Pd4Ag5 in C2/m, +0.75% biaxial strain in the (001) plane by PET-MAD-S 1.6 (machine-learned potential) -> E_strained − E_unstrained 0.885 meV atom⁻¹, average in-plane normal stress (+ tensile, − compressive) 1.045 GPa
Ni2Ag2In5Bi in P3m1, -1.5% biaxial strain in the (0001) plane by r2SCAN+rVV10 (remark: doubtful) -> E_strained − E_unstrained 3.504 meV atom⁻¹
ordered Ba2Sn0.5Ge0.5Bi2 in Cm, +1.2% biaxial strain in the (010) plane by DFT-r2SCAN -> E_strained − E_unstrained 1.588 meV atom⁻¹, average in-plane normal stress (+ tensile, − compressive) 0.623 GPa
cubic KTaO3, +1% biaxial strain in the (110) plane by DFT-PBEsol -> E_strained − E_unstrained 2.971 meV atom⁻¹, average in-plane normal stress (+ tensile, − compressive) 3.869 GPa
w-InN, +0.75% biaxial strain in the (0001) plane by DFT-r2SCAN -> E_strained − E_unstrained 1.278 meV atom⁻¹, average in-plane normal stress (+ tensile, − compressive) 1.917 GPa
ordered Mg0.25Hg0.75S in R3m, +1.5% biaxial strain in the (11-20) plane by DFT-r2SCAN -> E_strained − E_unstrained 2.915 meV atom⁻¹, average in-plane normal stress (+ tensile, − compressive) 1.275 GPa
TiMoMn4 in F-43m, -1.6% biaxial strain in the (001) plane by DFT-PBEsol -> E_strained − E_unstrained 5.701 meV atom⁻¹, average in-plane normal stress (+ tensile, − compressive) -4.640 GPa
Pb2ZrSnO6 in Pm, +1.5% biaxial strain in the (001) plane by SevenNet-l3i5 (machine-learned potential) -> E_strained − E_unstrained 4.068 meV atom⁻¹, average in-plane normal stress (+ tensile, − compressive) 2.883 GPa